monoclinic Ca₂ScOsO₆(010) surface (space group P2₁/c, No. 14), 11.2 Å thick film by HSE06 hybrid DFT (remark: not the ground state) -> total magnetic moment per atom 0.30 μ_B/atom
NpOI (space group P4/nmm), sheet, 3 layers by r2SCAN+D3(BJ) (remark: doubtful) -> electronic density of states near the Fermi level (within about 0.2 eV) 1.027 states/eV per atom, spin polarization near the Fermi level 100 %
tetragonal CsAgCl₂, neutral point defect Cuᵢ, 32-atom simulation cell by r2SCAN meta-GGA -> maximum host-atom displacement 0.539 angstrom
monoclinic ordered Cu₂Zn₀.₅Hg₀.₅SnSe₃Te (space group Cm, No. 8) by GAM (remark: doubtful: it includes the strain energy of another functional's geometry) -> energy of mixing ΔE_mix (reference states: Cu₂HgSnSe₃Te and Cu₂ZnSnSe₃Te, both in space group Cm) 3.670 meV/atom
monoclinic Ti₁₀ZnSb₅ (space group C2, No. 5), neutral point defect Ti_Sb (next to 10 Ti), 32-atom simulation cell, with respect to the elemental phases by DFT (PBEsol) -> formation enthalpy 2.04 eV
Co₂Pt, (001)-oriented film, thickness of about 11 Å, with substitution of the outermost Co by Ni by HSE06 hybrid DFT -> calculated bandgap 0.00 eV
Mg2SnSiP4 (space group I-4), Ge substituting for Sn, 1 in 8 by HSE06 hybrid DFT -> calculated widest DOS gap near the Fermi level EF 2.304 eV, calculated electronic gap between occupied and empty levels 2.304 eV
monoclinic KGdPdO₃ (space group C2/m, No. 12) by r2SCAN meta-GGA -> maximum local spin moment 6.747 μ_B
tetragonal LaSb₂(100) surface (space group P4/nmm, No. 129), 13.6 Å thick film by DFT (PBEsol) -> calculated bandgap 0.00 eV; vs expt.: bulk LaSb2 (Cmce): band gap = 0 eV (a metal, no gap)
TiMo6Co (space group C2/m), neutral Mo vacancy (next to 1 Co, 10 Mo and 3 Ti), 24-atom cell, from the pure elements by PET-OMat-S (machine-learned potential) -> formation enthalpy 3.10 eV
monoclinic Y₂Sc₅N₇(001) surface (space group C2/m, No. 12), 14.3 Å thick film by DFT (PBEsol) -> electron affinity χ 3.68 eV
CoNi3Cu2 (space group Pmn21), (100) surface, 3.7 Å film by DFT (PBEsol) -> total magnetic moment per atom 0.64 μ_B/atom
hexagonal LaCu₃Ge₂ (space group P6₃/mmc, No. 194) by MACE-MPA-0 (machine-learned potential) -> C11 86.30 GPa, C12 143.0 GPa, C13 57.50 GPa, C33 140.6 GPa, C44 18.35 GPa
monoclinic SnWMoS₆ (space group Cm, No. 8) by SOGGA (remark: doubtful) -> me* 1.00 m_e
Al2O3 (space group P21/c), (001) surface, 7.5 Å film by DFT (PBEsol) -> electron affinity χ 4.24 eV; vs expt.: Al2O3 (phase not stated): electron affinity = 1 eV
monoclinic ordered In₀.₂₅Al₀.₆₂₅Ga₀.₁₂₅Se₀.₅S₀.₅ (space group Cm, No. 8) by DFT-LDA -> hole effective mass mh* harmonically averaged over directions 0.433 m_e
rhombohedral Hf₂ZrVN₄ (space group R3m, No. 160), point defect Ta_Hf (site 2 of 2), 1-in-8 replacement by DFT (PBEsol) (remark: doubtful: the cells may differ in a second way, such as a distortion that only some of them made, so their differences needn't come from the stated change) -> substitution energy 1.20 eV
orthorhombic ordered Hf₀.₅Ti₀.₅Se₂(110) surface (space group Imma, No. 74), 12.9 Å thick film by HISS -> calculated bandgap 0.96 eV
Sr3GeO (space group Pnma), (100) surface, 7.1 Å film by r2SCAN meta-GGA -> specific surface energy 0.60 J/m²
hexagonal ordered Mg₀.₆₂₅Zn₀.₃₇₅ (space group P6₃/mcm, No. 193), point defect Au_Mg (8-fold site), 1-in-20 replacement by r2SCAN meta-GGA -> substitution energy -0.94 eV
Sr2MgIr4Sb3 (space group C222), Pd substituting for Ir (site 1 of 3), 1 in 12 by r2SCAN meta-GGA -> substitution energy -0.50 eV
cubic AlS (space group Fm-3m, No. 225) by r2SCAN-L -> average volume per atom 17.1 Å^3/atom
Ba3MgAg2 (space group P4/mmm) by MN15-L -> electronic density of states near the Fermi level (within about 0.4 eV) 0.997 states/eV per atom
cubic Sc₃Ga (space group Pm-3m, No. 221), neutral point defect Oᵢ, 32-atom simulation cell, Sc-rich chemical potentials by DFT-LDA (remark: doubtful: it includes the strain energy of another functional's geometry) -> formation enthalpy -7.10 eV
tetragonal WIr₅Al₄(101) surface (space group P4/mmm, No. 123), 11.4 Å thick film by r2SCAN meta-GGA -> work function Φ 4.01 eV
monoclinic Mg₂Pb₃S₃Se₂ (space group Cm, No. 8), neutral point defect v_Pb (site 2 of 3), 30-atom simulation cell by DFT-LDA -> calculated widest DOS gap near the Fermi level EF 0.971 eV, calculated electronic gap between occupied and empty levels 0.000 eV
monoclinic ThBrCl (space group P2₁/m, No. 11), atomically thin sheet, thickness 1 layer by r2SCAN+D3(BJ) -> work function Φ 4.77 eV
rhombohedral ordered In₀.₂Ga₀.₈As₀.₂Sb₀.₈ (space group R3m, No. 160) by HSE12s -> electronic density of states near the Fermi level (within about 0.4 eV) 0.034 states/eV per atom
CuAl2-type Cr₂B, point defect Sb_Cr, 1-in-16 replacement by PET-OMat-S (machine-learned potential) -> substitution energy 3.20 eV
hexagonal Mg₃PdAl₃Ge₂ (space group P-62m, No. 189) by PET-OMat-S (machine-learned potential) -> lowest optical phonon frequency at Γ (imaginary shown as negative) 113.6 1/cm
tetragonal V₅Cr₄Ni (space group P4/mmm, No. 123) by HSEsol -> electronic density of states near the Fermi level (within about 0.2 eV) 0.585 states/eV per atom
tetragonal ordered Ta₀.₆₂₅Nb₀.₃₇₅C (space group P4/mmm, No. 123), point defect Pb_Ta (site 2 of 2), 1-in-10 replacement by SOGGA -> electronic density of states near the Fermi level (within about 0.4 eV) 0.335 states/eV per atom